DFT results

| Compound | Symmetry | Method | Result |
|---|---|---|---|
| NbMo5Ir2 | P-4m2 | SevenNet-l3i5 (machine-learned potential) | Hill-averaged shear modulus G_H 64.94 GPa; Hill Young's modulus E_H 179.7 GPa; c11 381.8 GPa; c12 224.4 GPa; c13 177.7 GPa; c33 394.7 GPa |
| titanium aluminum nitride (TiAlN2) | Cm, No. 8 | r²SCAN | formation energy per atom -1.6 eV atom⁻¹ |